Computed values

GeSnSSe (No. 166) by HSE03 -> volume per atom 23.3 Å3/atom